Computed values

Crystal  Case  Method  Remark  Result
Si46N32C26H28 model of a-SiCN:H at 21 at% H  one CO molecule, static, min.-energy site, 1 cell, d(center–nearest atom) = 2.35 Å in pristine glass, min. contact d(C···H) = 2.28 Å  r2SCAN+rVV10  the glass is a bond-switching model; for the intact gas, which may also react with the glass  net charge of the molecule from Bader analysis -0.05 e; intramolecular bond length 1.139 Å; maximum atomic displacement of the glass 0.13 Å; ΔE_strain of the amorphous host 0.03 eV
compacted amorphous SiO2  one N2 molecule, at the transition state in the bottleneck of one simulation cell, within a ring of 7 Si and 7 O, centered 1.93 Å from the nearest atom of the unperturbed glass, shortest contact N···O 2.45 Å  r2SCAN+rVV10  the glass is a bond-switching model  net charge of the molecule from Bader analysis -0.03 e; intramolecular bond length 1.112 Å; maximum atomic displacement of the glass 0.73 Å; ΔE_strain of the amorphous host 1.07 eV
amorphous Si40C44H60 (SiC:H, [H] = 42 at.%)  one HCl molecule, transition state with a closest contact of 1.39 Å between two H atoms, at the bottleneck of one cell, centered 1.55 Å from the nearest atom of the glass before insertion  r2SCAN+rVV10  the glass is a bond-switching model; for the intact gas, which may also react with the glass  net charge of the molecule from Bader analysis -0.06 e; intramolecular bond length 1.318 Å; maximum atomic displacement of the glass 1.29 Å; ΔE_strain of the amorphous host 0.64 eV
amorphous Si4O5N2  one CO2 molecule, at one cell's bottleneck, in a ring of 8 Si, 3 N and 5 O atoms, centred 1.88 Å from the nearest atom of the undisturbed glass, closest contact C to O 2.39 Å, at the transition state  r2SCAN+rVV10  a learned potential made the glass; for the intact gas, which may also react with the glass  net charge of the molecule from Bader analysis -0.06 e; max. bond length (molecule) 1.172 Å; maximum atomic displacement of the glass 0.53 Å; ΔE_strain of the amorphous host 0.51 eV
a-Si:H (10% H, H12Si108 cell)  one N2 molecule, static, min.-energy site, 1 cell, d(center–nearest atom) = 2.48 Å in pristine glass, min. contact d(N···H) = 2.52 Å  r2SCAN+rVV10  a learned potential made the glass; for the intact gas, which may also react with the glass  net charge of the molecule from Bader analysis -0.06 e; intramolecular bond length 1.114 Å; maximum atomic displacement of the glass 0.16 Å; ΔE_strain of the amorphous host 0.03 eV
amorphous SiBCN with 8% H (modelled as Si28B24N54C8H10)  one CO2 molecule, at one cell's lowest site, centred 2.62 Å from the nearest atom of the undisturbed glass, closest contact O to H 2.07 Å, at rest  r2SCAN+rVV10  the glass is a bond-switching model; for the intact gas, which may also react with the glass  net charge of the molecule from Bader analysis -0.06 e; max. bond length (molecule) 1.169 Å; maximum atomic displacement of the glass 0.12 Å; ΔE_strain of the amorphous host 0.04 eV
amorphous organosilicate dielectric (SiCOH) with a CH2 bridge fraction of 0.25 (model composition Si32C16O48H32)  one H2O molecule, static, min.-energy site, 1 cell, d(center–nearest atom) = 2.52 Å in pristine glass, min. contact d(H···O) = 2.09 Å  r2SCAN+rVV10  the glass is a bond-switching model  net charge of the molecule from Bader analysis -0.01 e; max. bond length (molecule) 0.970 Å; maximum atomic displacement of the glass 0.08 Å; ΔE_strain of the amorphous host 0.03 eV
p-OSG (SiCOH) with 2 CH3 per 3 Si (cell composition Si27C18O45H54)  one Cl2 molecule, static, min.-energy site, 1 cell, d(center–nearest atom) = 3.02 Å in pristine glass, min. contact d(Cl···O) = 2.69 Å  r2SCAN+rVV10  the glass is a bond-switching model; for the intact gas, which may also react with the glass  net charge of the molecule from Bader analysis -0.04 e; intramolecular bond length 2.001 Å; maximum atomic displacement of the glass 0.16 Å; ΔE_strain of the amorphous host 0.02 eV
amorphous SiOC (9 at.% C, no H, modeled as Si42C10O64)  one HF molecule, at the transition state in the bottleneck of one simulation cell, within a ring of 9 Si and 9 O, centered 2.42 Å from the nearest atom of the unperturbed glass, shortest contact H···O 1.57 Å  r2SCAN+rVV10  the glass is a bond-switching model; for the intact gas, which may also react with the glass  net charge of the molecule from Bader analysis -0.04 e; intramolecular bond length 0.950 Å; maximum atomic displacement of the glass 0.15 Å; ΔE_strain of the amorphous host 0.11 eV
amorphous SiO2 (OH/Si = 1/6, modeled as Si36O75H6)  one CO molecule, static, min.-energy site, 1 cell, d(center–nearest atom) = 2.81 Å in pristine glass, min. contact d(C···H) = 2.15 Å  r2SCAN+rVV10  the glass is a bond-switching model  net charge of the molecule from Bader analysis 0.01 e; intramolecular bond length 1.133 Å; maximum atomic displacement of the glass 0.82 Å; ΔE_strain of the amorphous host 0.05 eV
amorphous SiOCN network in which 11% of the atoms are hydrogen (simulation cell Si40O40N18C10H14)  one H2 molecule, static geometry at the minimum-energy site of one simulation cell, centre 2.63 Å from the closest atom of the guest-free glass, closest contact H···H = 2.58 Å  r2SCAN+rVV10  the glass is a bond-switching model  net charge of the molecule from Bader analysis 0.00 e; intramolecular bond length 0.747 Å; maximum atomic displacement of the glass 0.05 Å; ΔE_strain of the amorphous host 0.00 eV
organosilicate glass (SiCOH) with one methyl group to three Si (modelled as Si30C10O55H30)  one HF molecule, at one cell's lowest site, centred 2.34 Å from the nearest atom of the undisturbed glass, closest contact H to O 1.63 Å, at rest  r2SCAN+rVV10  the glass is a bond-switching model  net charge of the molecule from Bader analysis -0.05 e; intramolecular bond length 0.958 Å; maximum atomic displacement of the glass 0.11 Å; ΔE_strain of the amorphous host 0.06 eV